[HISS] tetragonal Co₅Fe₃ (space group I4/mmm) (remark: doubtful: it includes the strain energy of another functional's geometry): mixing energy relative to Fe and Co in the Fm3̄m structure = -976.6 meV/atom